DFT results

Ag3Hg in Pm-3m, Hg-site Al (Al_Hg), site fraction 1/8 / OFR2 / density of states within about 0.4 eV of the Fermi level: 0.276 states/eV per atom
orthorhombic RuB2, Ru-site Y (Y_Ru), site fraction 1/8 / PBEsol / substitution energy: 3.10 eV
Y5Sc3As2P6 in R-3m / HSE06 / calculated band gap: 0.00 eV
ScIn2AlN4 in I-4, (100) surface, 4.8 Å film / r2SCAN+D3(BJ) / calculated band gap: 0.77 eV
Ti3VC2N2 in P4/mmm, vanadium-site Sn (Sn_V), site fraction 1/4 / optB88-vdW / density of states within about 0.4 eV of the Fermi level: 0.419 states/eV per atom
Y3ZnGa2, (110)-cut slab, with a thickness of about 10 Å / PBEsol / density of states within about 0.2 eV of the Fermi level: 0.735 states/eV per atom
SnGe2Si4 in Imm2, neutral Ge on the Sn site (Ge_Sn) (next to 2 Ge and 2 Si), 28-atom supercell / PBEsol / calculated gap between filled and empty levels: 0.116 eV
RbCuCl3 in C2/c, neutral vacancy on the Cu sublattice (V_Cu) (site 1 of 2), 40-atom supercell / r2SCAN / mean outward shift of the defect site's first shell of neighbours: 0.357 Å / largest shift of a host atom: 0.699 Å
Co2MgSi in Immm / PBEsol / Poisson's ratio (Hill average): 0.269 / longitudinal speed of sound in a polycrystal: 7.081 km/s / transverse speed of sound in a polycrystal: 3.979 km/s / elastic Debye temperature: 589.3 K
PtPS in P2_13, (0 0 1) face, t_film = 5.8 Å / TM / density of states within about 0.2 eV of the Fermi level: 0.401 states/eV per atom
inverse trirutile Cr2TeO6, (0 0 1) face, t_film = 9.1 Å / r2SCAN / surface energy: 1.61 J/m2
CoO2 in R-3m, two-dimensional (2D) nanosheet, 1-layer / LDA / net magnetic moment: 0.32 μB/atom
Ba2SrAg in Pnma, (1 0 0) face, t_film = 4.2 Å / HSE06 (remark: doubtful: it includes the strain energy of another functional's geometry) / surface energy: 0.39 J/m2
Cd4Hg3SeTe6 in P1, neutral vacancy on the Te sublattice (V_Te) (site 1 of 6), 28-atom supercell / HSE06 / mean outward shift of the defect site's first shell of neighbours: -0.171 Å / largest shift of a host atom: 2.115 Å
Y2Sc2CSb2 in I4/mmm, (1 0 0) face, t_film = 6.7 Å / r2SCAN / work function: 3.35 eV
CaIrSn in P4/nmm / r2SCAN / formation energy: -0.62 eV/atom